{"formula": "clean Cu(100)", "case": "ordered monolayer of the thiol C6HF5S (R-SH → RS* + ½ H2, R = pentafluorophenyl), areal density 2.63 nm⁻², 1-molecule supercell", "xc": "BEEF-vdW on rev-vdW-DF2 geometries", "remark": "not checked against measurements; without the metal adatoms that real thiolates bind", "monolayer formation energy per molecule from the uncoated substrate and the vapor (negative values favorable) [eV]": -1.24}
{"formula": "uncoated ZrN(100) substrate", "case": "ordered monolayer of the carboxylic acid C11H5F17O2 (R-COOH → RCOO* + ½ H2, R = 1H,1H,2H,2H-perfluorodecyl), areal density 2.73 nm⁻², 2-molecule supercell", "xc": "BEEF-vdW on rev-vdW-DF2 geometries", "remark": "not checked against measurements", "monolayer formation energy per molecule from the uncoated substrate and the vapor (negative values favorable) [eV]": -3.55, "work function of the surface without the monolayer [eV]": 2.71}
{"formula": "clean Au(111)", "case": "ordered monolayer of the carboxylic acid C12H24O3 (R-COOH → RCOO* + ½ H2, R = 11-hydroxyundecyl), areal density 3.92 nm⁻², 2-molecule supercell", "xc": "optB88-vdW on rev-vdW-DF2 geometries", "remark": "not checked against measurements; without the herringbone reconstruction", "monolayer formation energy per molecule from the uncoated substrate and the vapor (negative values favorable) [eV]": -1.18}
{"formula": "adsorbate-free rutile-type SnO2(110)", "case": "ordered monolayer of the carboxylic acid C5H10O2 (R-COOH → RCOO* + H*, R = butyl, H* on a surface anion), areal density 2.33 nm⁻², 1-molecule supercell", "xc": "rev-vdW-DF2", "remark": "not checked against measurements; sensitive to the slab's thickness", "monolayer formation energy per molecule from the uncoated substrate and the vapor (negative values favorable) [eV]": -2.82, "monolayer formation energy per unit area from the uncoated surface and the gas (negative if favourable) [eV/nm²]": -6.6}
{"formula": "clean Ir(111)", "case": "ordered monolayer of the sulfonic acid C6H6O3S (R-SO3H → RSO3* + ½ H2, R = phenyl), areal density 3.93 nm⁻², 2-molecule supercell", "xc": "rev-vdW-DF2", "remark": "not checked against measurements; a thicker slab probably binds a little more strongly", "monolayer formation energy per molecule from the uncoated substrate and the vapor (negative values favorable) [eV]": -1.17, "monolayer formation energy per unit area from the uncoated surface and the gas (negative if favourable) [eV/nm²]": -4.6}
{"formula": "uncoated NiAl(110) substrate", "case": "ordered monolayer of the alcohol C8H18O (R-OH → RO* + ½ H2, R = octyl), areal density 4.33 nm⁻², 1-molecule supercell", "xc": "r2SCAN+rVV10 on rev-vdW-DF2 geometries", "remark": "not checked against measurements", "monolayer formation energy per molecule from the uncoated substrate and the vapor (negative values favorable) [eV]": -1.53, "work function of the surface without the monolayer [eV]": 4.86}
{"formula": "bare Rh(111)", "case": "ordered monolayer of the thiol C10H5F17S (R-SH → RS* + ½ H2, R = 1H,1H,2H,2H-perfluorodecyl), 3.22 molecules per nm², 2 per cell", "xc": "rev-vdW-DF2", "remark": "not checked against measurements", "monolayer formation energy per molecule from the uncoated substrate and the vapor (negative values favorable) [eV]": -2.65, "monolayer formation energy per unit area from the uncoated surface and the gas (negative if favourable) [eV/nm²]": -8.5, "work function of the surface without the monolayer [eV]": 5.45}
{"formula": "clean Ag(111)", "case": "ordered monolayer of the alcohol C10H5F17O (R-OH → RO* + ½ H2, R = 1H,1H,2H,2H-perfluorodecyl), areal density 3.47 nm⁻², 1-molecule supercell", "xc": "rev-vdW-DF2", "remark": "not checked against measurements", "monolayer formation energy per molecule from the uncoated substrate and the vapor (negative values favorable) [eV]": -0.37, "monolayer formation energy per unit area from the uncoated surface and the gas (negative if favourable) [eV/nm²]": -1.3, "work function of the surface without the monolayer [eV]": 4.81}